DFT results

When Na2MgMn3O8 (space group R-3m) is calculated with LDA+U, the magnetization M is 0.64 μB/atom.

We ran revPBE on FeMoPBi (space group Pm) (on the lattice of FeMoPSb) and found that its magnetization M is 0.09 μB/atom.